{"compound": "ordered Hf0.5Zr0.5O2", "space_group": "Pc", "system": "H–La defect pair (H_i–La_Zr), polar orthorhombic phase, Hf and Zr in alternate (001) planes, charge 0", "method": "r2SCAN", "remark": "such values missed their lab check, which had only other elements", "Zr 3d binding energy shift relative to defect-free bulk in the initial-state approximation (single atom 3.0 Å from the defect centre) [eV]": 0.11, "Zr 3d binding energy shift relative to defect-free bulk in the initial-state approximation (single atom 4.0 Å from the defect centre) [eV]": -0.03}
{"compound": "monoclinic zirconia", "space_group": "P2_1/c", "system": "Sc–Sc defect pair (Sc_Zr–Sc_Zr), charge 0", "method": "r2SCAN", "remark": "such values missed their lab check, which had only other elements", "Zr 3d binding energy shift relative to defect-free bulk in the initial-state approximation (single atom 3.5 Å from the defect centre) [eV]": 0.22, "Zr 3d binding energy shift relative to defect-free bulk in the initial-state approximation (single atom 5.4 Å from the defect centre) [eV]": -0.03}